formula & space group & system & method & remark & isotropic ⁶⁹Ga hyperfine coupling a [MHz] & axial ⁶⁹Ga hyperfine coupling b (A∥ = a + 2b) [MHz] \\
\hline
wurtzite GaN & No. 186 & Al–B complex (Al$_\text{Ga}$–B$_\text{Ga}$), charge +1, spin 1/2, about Cs symmetry, nucleus: Ga with 4 N at 1.93 to 1.95 Å, 1.94 Å from the atom with the most spin, mean of 2 alike & r2SCAN on HSE06 geometries & the isotropic part lacks core polarization; in a test radical the isotropic part was over 25% off the all-electron value & -100 & 1.20 \\